When an O vacancy near the interface of nitrided SiO2 on the polar faces of 4H-SiC (5.6 Å into the amorphous SiO2 from interface 1, the Si face, (0001), of 4H-SiC against nitrided SiO2, total charge 0, reaction: Si-Si + H2O → Si-OH + H-Si) is calculated with r²SCAN (remark: one path at one site in one model; may include a change elsewhere in the stack; not checked against measurements), the E_IS − E(site⁰) − E(H2O, gas) is -0.28 eV, the transition-state energy relative to the isolated neutral site and gas-phase H2O is 0.82 eV and the E_FS − E(site⁰) − E(H2O, gas) is -2.62 eV.